When trigonal Ge2InSbTe5 (space group P3m1, No. 156) is calculated with rev-vdW-DF2, the cell volume per atom is 29.8 A^3/atom. When trigonal PtMoSe4 (space group P-3m1, No. 164) is calculated with rev-vdW-DF2, the cell volume per atom is 21.1 A^3/atom.